According to r²SCAN+rVV10, SrTiO$_3$ (perovskite, 4 f.u. cell, 1 Ba in place of Sr) ((001) film clamped to the lattice of SrRuO3, space group Pm, pseudocubic axes a ≤ b) (remark: not checked against measurements; for one orientation of the dopants; the cell is polar, so this may be a frozen ferroelectric's response; omits the quantum motion that keeps real SrTiO3 non-polar; includes local shifts around the defects) has a polarization estimated from nominal ionic charges of 13.4 μC/cm².
According to r²SCAN+rVV10, a fully strained (unrelaxed in-plane) epitaxial Pd layer on Cu(111) (3-layer film) has a surface work function of 5.45 eV, a shortest adlayer–Cu(substrate) interatomic distance, first adlayer of 2.64 angstrom, a Bader charge per atom in the first layer of -0.10 e, an absolute Hirshfeld spin moment per atom of the top layer of 0.00 Bohr magnetons and a surface-layer d-band centre with respect to the Fermi level of -2.39 eV.
According to r²SCAN+rVV10, tetragonal (P42/nmc) Hf0.5Zr0.5O2 with Lu on 6.25% of the cation sites and compensating vacancies on 1.56% of the O sites (stress-free, one quasi-random Hf15Zr15Lu2O63 cell) has an effective coordination number of Lu of 7.6, an average bond distance of Lu to its bonded neighbors of 2.280 angstrom, an effective coordination number of Hf of 6.6, an average bond distance of Hf to its bonded neighbors of 2.139 angstrom, an effective coordination number of Zr of 6.9 and an average bond distance of Zr to its bonded neighbors of 2.161 angstrom.
According to r²SCAN ΔSCF on r²SCAN+rVV10 geometries, a C atom (in C3H10AlN; bonded to 3 H and N; one of 3 alike) of reacted AlH3(NMe3) (split into C3H11AlN (on Co and Si) and H (on Co)) on pristine CoSi$_2$(111) terminated by a complete Si–Co–Si triple layer (coverage 0.91 × 10¹⁴ cm⁻²) (remark: not checked against measurements; other products may be lower; the hole is probably overscreened in this small cell) has a core-level C 1s binding-energy shift (relative to C bonded to 3 H and N in gaseous AlH3(NMe3), after adding the adsorbate-free surface's work function) of -0.07 eV and a final-state (screening) part of the C 1s shift (relative to C bonded to 3 H and N in gaseous AlH3(NMe3), after adding the adsorbate-free surface's work function) of -1.67 eV.
According to DD-PBE0, H interstitial in amorphous In-Ga-Zn-O (In:Ga:Zn = 3:2:1) (simulation cell of 174 atoms, sample ID 5) (remark: a learned potential made the glass; the activation energy is too high, to judge by measurements) has a macroscopic migration barrier, highest saddle on the easiest long-range path minus deepest-site energy, q = +1 of 1.02 eV.
At the scalar-relativistic r²SCAN level, an isolated pair of neutral B and Sb atoms (lowest electronic state found, head-on collision, by centre-of-mass energy) (remark: not checked against measurements) shows a distance of closest approach at 1000 eV of 0.4025 angstrom and a distance of closest approach at 3000 eV of 0.2544 angstrom.
According to HSE06 on r²SCAN geometries, an O atom (bonded to 1 In and 2 Ga at 1.86 to 2.17 Å) in amorphous 3:1:2 indium-gallium-zinc oxide (pristine structure from quench run 1) (remark: such values missed their lab check; a learned potential made the glass) has a ¹⁷O NMR quadrupolar coupling parameter C_Q of 6.62 MHz.
At the RPBE//r²SCAN+rVV10 level, the reaction Al* + MoF6(g) → [1 Mo in Al's place, with 3 F adsorbed]* + AlF3(g) at a top Al atom (originally bonded to 3 O) on bare α-Al2O3(0001) (1.37 nm² cell) (remark: not checked against measurements) shows a reaction energy ΔE of the surface conversion of -4.36 eV.
At the scalar-relativistic LDA level, the isolated neutral Cr–Xe diatomic system (lowest electronic state found, unrestricted calculation) (remark: unlike r2SCAN's) shows a N$_α$ − N$_β$ at R = 2 Å of 4.
At the RPBE + dilute-defect thermodynamics with r²SCAN vibrations level, interstitial Al in PtAl2 [Fm-3m] (in an open site, not as a dumbbell, lowest such form found) (remark: not checked against measurements) shows a log10 of the equilibrium defect concentration per lattice site at 400 °C in the stoichiometric crystal of -4.9, a log10 of the equilibrium defect concentration per lattice site at 400 °C with 0.2 at.% excess Al of -2.7 and a log10 of the equilibrium defect concentration per lattice site at 400 °C with 0.2 at.% excess Pt of -6.2.
According to PBEsol on r²SCAN+rVV10 geometries, a free-standing (011) film of 8 cation layers cut from monoclinic (P21/c) HfO2 (with 5 H2O taken up on each face per 37 Å² cell) (remark: not checked against measurements) has an energy with respect to the bulk monoclinic (P21/c) phase and isolated H$_2$O at 0 K of -259.0 meV per cation.
According to r²SCAN-D4//ωB97X-D3(BJ), the gas-phase reaction WF6 + SiCl(OSiH3)3 → WClF5 + SiF(OSiH3)3 (second reactant: a molecular model of a chloride; surface modeled: silica) (remark: not checked against measurements) has an enthalpy of reaction at 298 K of -13.7 kJ mol⁻¹.
According to HSE06 on r²SCAN geometries, an O atom (bonded to 3 Ga; 3.63 Å from the defect) at an O vacancy (charge +2; the missing O was bonded to 3 Ga; nearest metals Ga at 2.2 Å, Ga at 2.4 Å, Ga at 2.7 Å, Ga at 3.4 Å and Ga at 3.5 Å) in non-crystalline Ga$_2$O$_3$ (remark: such values missed their lab check; a learned potential made the glass) has a ¹⁷O NMR quadrupolar coupling parameter C_Q of 5.41 MHz.
At the LAK on r²SCAN geometries level, an O atom (bonded to 3 In and 1 Ga; 3.44 Å from the defect) at an O vacancy (charge +2; the missing O was bonded to 2 Ga and 1 Zn; nearest metals Zn at 2.0 Å, Ga at 2.2 Å, Ga at 2.3 Å, Ga at 2.5 Å and Ga at 3.3 Å) in amorphous 2:1:1 indium-gallium-zinc oxide (remark: such values missed their lab check; a learned potential made the glass) shows a ¹⁷O NMR quadrupolar coupling parameter C_Q of -1.45 MHz.
According to ωB97M-V//ωB97X-D3(BJ), the gas-phase dissociation TiCl(NH2)2⁻ → Ti(NH2)2 + Cl⁻ (remark: not checked against measurements; a ground state's spin is unsure) has an energy of dissociation at 0 K of 2.01 eV.
At the LDA level, anatase-phase TiO$_2$ in which hafnium replaces 1 of the titanium atoms in 16 formula units (at equilibrium lattice parameters) (remark: the same calculation in r2SCAN+rVV10 missed its lab check; these methods wrongly put other TiO2 phases below rutile) shows a relative phase energy E − E(rutile) of -33.6 meV per formula unit.
According to LDA, polar orthorhombic (Pca21) ZrO2 with Gd on 3.12% of the cation sites and F on 1.56% of the anion sites (stress-free, one quasi-random Zr31GdO63F cell, single domain, axis 1 the long one and 3 along the polarization as counted from fluorite) (remark: not checked against measurements) has a stiffness tensor element c$_{11}$ of 395 GPa, a stiffness tensor element c$_{22}$ of 389 GPa, a stiffness tensor element c$_{33}$ of 368 GPa, a stiffness tensor element c$_{23}$ of 133 GPa, a stiffness tensor element c$_{13}$ of 128 GPa and a stiffness tensor element c$_{12}$ of 164 GPa.
According to PBEsol, a substitutional gadolinium impurity at the aluminum site (GdAl) in w-aluminium nitride (neutral charge state) has a distance between Gd and its 3 nearest N neighbours of 2.16 angstrom, a harmonic gadolinium–nitrogen stretch constant for the 3 closest nitrogen atoms of 12.7 eV/Å², a 4th shortest Gd–N interatomic distance of 2.22 angstrom and a spring constant along the line from gadolinium to the 4th closest nitrogen atom of 9.5 eV/Å².
According to ωB97X-D3(BJ), gaseous Re(O)H (name: hydridooxorhenium) (remark: a ground state's spin is unsure) has a Hirshfeld charge of the rhenium atom of 0.33 e, a Hirshfeld charge of the oxygen atom of -0.25 e, a Hirshfeld charge of the hydrogen atom of -0.08 e, an unpaired spin population on rhenium from Hirshfeld analysis of 1.91, an unpaired spin population on oxygen from Hirshfeld analysis of 0.06 and an unpaired spin population on hydrogen from Hirshfeld analysis of 0.03.
According to rev-vdW-DF2, Si-terminated TaSi$_2$(10$\bar{1}$2) with an adlayer of (CH$_3$)$_3$CN (slab cell with a surface area of 1.53 nm²) (remark: the surface itself rearranges; may be far too high, as forms that rebuild the surface were set aside) has an eΦ at an adsorbate coverage of 4.6 per nm² of 3.40 eV and an average Bader charge per adsorbate at a coverage of 4.6 nm⁻² of -1.37 e.
According to PBE0-D3(BJ)/SMD//B3LYP-D4 with no outer waters, the aqueous conversion of [Co(C2H3N3)(OH)(H2O)4]²⁺ (octahedral, singlet, ligand bound by 1 ring N, protonated at ring N) to [Co(C2H3N3)(OH)(H2O)4]²⁺ (octahedral, quintet, ligand bound by 1 ring N, protonated at ring N) (ligand, in any protonation state: 1,2,4-triazole) (remark: not checked against measurements) has a standard free energy change ΔG° at 25 °C of -9.8 kJ mol⁻¹.
At the rev-vdW-DF2//r²SCAN+rVV10 level, the reaction HfCl4 → HfCl3* + Cl* on bare Ru(0001) (1.01 nm² cell) (remark: r2SCAN+rVV10 missed its lab check on barriers; the saddle may be that of another motion) shows a surface reaction barrier starting from the adsorbed state of 0.08 eV and a ΔE‡ relative to the separated reactants of -2.32 eV.
At the rev-vdW-DF2 level, decomposition of adsorbed CHOH to adsorbed CH and adsorbed OH on Si/Ti-terminated Ti$_5$Si$_3$(0001) (remark: the program warned about an electronic state) shows a transition-state C–O bond length for the bond being broken of 1.79 angstrom, a ν‡ (magnitude of the imaginary frequency, fixed slab) of 402 cm^-1, a Bader charge on the adsorbate in the transition state (net) of -1.21 e and a ΔZPE‡ (forward) of -0.06 eV.
At the r²SCAN level, an O atom (bonded to 1 In, 1 Ga and 2 Zn; 2.31 Å from the defect) at an O vacancy (charge +2; the missing O was bonded to 2 In, 1 Ga and 1 Zn; nearest metals In at 2.0 Å, Zn at 2.2 Å, Ga at 2.3 Å, In at 2.7 Å and Zn at 3.3 Å) in amorphous In-Ga-Zn oxide (In:Ga:Zn = 1:3:6) (remark: such values missed their lab check; a learned potential made the glass; includes a lasting rearrangement of the glass) shows a ¹⁷O NMR quadrupolar coupling parameter C_Q of -1.54 MHz and an electric-field-gradient (EFG) asymmetry η of 0.66.
At the rev-vdW-DF2 level, N-substituted TiSi(210) (one Si replaced in the terminating Si/Ti plane) (axes b < c < a) shows a N height above the topmost atoms of the clean surface of -0.45 angstrom, a displacement Δr of N from its nominal lattice site of 0.69 angstrom, a shortest N–Ti distance of 1.96 angstrom, a Bader net atomic charge Q(N) of -1.49 e and a maximum displacement of the host atoms of 0.33 angstrom.
At the PBEsol level, the band of the symmetric Ge-H stretch of GeH3 bonded to Si (one mode per cell) at the reacting site after the step GeH4(g) → GeH3* + H* (at an adatom and the nearest rest atom (bare Si and bare Si)) on clean Si(111)-2×2 with adatoms (1.5 nm² per periodic cell) (remark: the product may have lower forms) shows a wave number (harmonic) of 2058 cm^-1.
At the r²SCAN+rVV10 level, one He atom in glassy Zr$_2$Al$_2$O$_7$ (bottleneck of one simulation cell, ring of 2 Al + 2 Zr + 4 O, centred 1.34 Å from the closest atom of the pristine glass, closest contact He···Al 1.83 Å) (remark: a learned potential made the glass; bonds of the glass change) shows a length of the activated jump of 4.2 angstrom, a maximum displacement of any glass atom between the initial and final states of the hop of 0.1 angstrom, a single-hop migration barrier from the shallower site (coarser settings) of 1.35 eV and a barrier height of that single hop above the lower of its two minima, at coarser numerical settings of 1.43 eV.
According to r²SCAN+rVV10, β-Si3N4(0001) with 6.0 NH2 and 6.0 NH per nm², after replacing 0.7 NH2 per nm² by F (1.50 nm² cell) (remark: from a provisional projection) has a mean F-Si ICOHP for added fluorine bonded to 1 Si of -8.54 eV and a mean ICOBI per F–Si bond, added F with 1 Si neighbours of 0.62.
According to CCSD(T)//ωB97X-D3(BJ), the gas-phase ion-pair formation e⁻ + SiCl2(NHMe2) → SiCl(NHMe2)⁺ + Cl⁻ + e⁻ (remark: not checked against measurements) has a thermodynamic threshold (T = 0 K) of 6.81 eV.
At the HSE06 level, a hydrogen–silicon defect pair ($\mathrm{H_{i}}$–$\mathrm{Si_{C}}$) in 4H-carborundum (4H polytype, charge 0, spin 1/2, on the hexagonal site of C, about Cs symmetry, nucleus: Si with 3 C at 1.87 Å and 1 Si at 2.15 Å, 2.5 Å from the atom with the most spin, mean of 2 alike) (remark: this charge is never the stable one) shows a spin-up minus spin-down electron count in the atom's Voronoi cell of 0.015 electrons, a site-projected net spin of s character (PAW sphere) of 0.004 electrons and a p contribution to the site's PAW-sphere spin magnetisation of 0.007 electrons.
At the r²SCAN+rVV10 level, HfCl4 adsorbed on clean (001) surface of C54-type TiSi$_2$ (in-plane cell area 1.57 nm²) (remark: the slab has a lower form) shows a closest approach of the molecule's Hf to any surface Si atom of 2.61 angstrom, a closest approach of the molecule's Cl to any surface Ti atom of 2.43 angstrom, a largest Hf-Cl bond stretch on adsorption of 18 % and a Bader charge of the adsorbate of -0.84 e.
According to RPBE//r²SCAN+rVV10, the reaction H* + H* → H2(g) (recombinative desorption) at two bonded surface atoms (Ga-H and N-H) on otherwise clean GaN(10-10), with one Al atom in the nearest like top site that isn't bonded to the site (in-plane supercell area 1.32 nm²) (remark: not checked against measurements) has a reaction energy to the separated products of 1.58 eV, a reaction energy with products still adsorbed of 1.62 eV and an energy of desorption of the gaseous product of -0.04 eV.